Calculated properties

La$_3$CuSi$_2$ (space group Pnma, orthorhombic) / r²SCAN / formation energy per atom -0.64 eV/atom
Ni$_2$RhSi$_2$ (space group C2/m, monoclinic) / r²SCAN / formation energy per atom -0.56 eV/atom
C$_4$H$_2$CdN$_2$O$_2$ (space group C2/c, monoclinic) / r2SCAN+rVV10 / formation energy per atom -0.33 eV/atom
TlTiSnCl6 (space group C2/c) / r2SCAN+U+rVV10 / formation energy per atom -1.46 eV/atom
Ca$_5$AlTi$_3$NbSi$_5$O$_{25}$ (space group P$\bar{1}$, triclinic) / r²SCAN / formation energy per atom -3.28 eV/atom
CsPdGaF$_6$ (space group P312, trigonal) / r²SCAN / formation energy per atom -2.46 eV/atom
Sr$_{10}$InRu$_4$O$_{20}$ (space group I4/m, tetragonal) / r²SCAN / formation energy per atom -2.39 eV/atom
CoPt$_3$Sb$_8$ (space group R$\bar{3}$, rhombohedral) / r²SCAN / formation energy per atom -0.39 eV/atom
BaSn(AsO$_4$)$_2$ (space group P$\bar{3}$, trigonal) / r²SCAN / formation energy per atom -1.91 eV/atom
Pd$_8$Ge (space group I4/mmm, tetragonal) / r²SCAN / formation energy per atom -0.16 eV/atom
Co$_3$RhGa$_4$ (space group Pmmm, orthorhombic) / r²SCAN / formation energy per atom -0.31 eV/atom
YPS (space group Pnma) / r²SCAN / formation energy per atom -1.73 eV/atom
K₄La₃PrS₈ (space group R-3m) / r2SCAN+rVV10 / formation energy per atom -2.19 eV/atom
TbPdIn (space group P$\bar{6}$2m, hexagonal) / r²SCAN / formation energy per atom -0.92 eV/atom
Mg$_2$PdIn$_2$ (space group I4/mmm, tetragonal) / r²SCAN / formation energy per atom -0.34 eV/atom
YCo$_2$In (space group Pmma, orthorhombic) / r²SCAN / formation energy per atom -0.29 eV/atom
Y8GaTe4S3 (space group R-3m) / r2SCAN+rVV10 / formation energy per atom -1.77 eV/atom
MgCoSn2 (space group Cmcm) / r²SCAN / formation energy per atom 0.00 eV/atom
MgPd$_3$In$_3$ (space group R$\bar{3}$m, rhombohedral) / r²SCAN / formation energy per atom -0.56 eV/atom
Sr$_4$Pt$_2$Cu (space group R$\bar{3}$m, rhombohedral) / r²SCAN / formation energy per atom -0.52 eV/atom
K6AlSb3 (space group P21/m) / r2SCAN+rVV10 / formation energy per atom -0.58 eV/atom
LaNi$_2$GeP (space group I4mm, tetragonal) / r²SCAN / formation energy per atom -0.89 eV/atom
VPd$_5$ (space group Cmmm, orthorhombic) / r²SCAN / formation energy per atom -0.22 eV/atom
CsYSiO4 (space group P21/m) / r²SCAN / formation energy per atom -3.13 eV/atom
IrPdBi$_6$ (space group R$\bar{3}$, rhombohedral) / r2SCAN+rVV10 / formation energy per atom 0.01 eV/atom
CsErS$_2$ (space group P6$_3$/mmc, hexagonal) / r2SCAN+rVV10 / formation energy per atom -2.18 eV/atom
Sr$_2$Pd$_4$SnSb$_3$ (space group P$\bar{4}$m2, tetragonal) / r²SCAN / formation energy per atom -0.82 eV/atom
MnZnSb (space group P2$_1$/m, monoclinic) / r²SCAN / formation energy per atom -0.13 eV/atom
Zr$_4$NiGa$_3$ (space group Pmm2, orthorhombic) / r²SCAN / formation energy per atom -0.60 eV/atom
YMg$_3$Pt$_{12}$ (space group P4/mmm, tetragonal) / r²SCAN / formation energy per atom -0.72 eV/atom
ordered Sr$_{0.5}$Ca$_{0.5}$Sn$_3$ (space group P$\bar{6}$m2, hexagonal) / r²SCAN / formation energy per atom -0.34 eV/atom
Sc$_3$Te (space group P4/mmm, tetragonal) / r²SCAN / formation energy per atom -0.58 eV/atom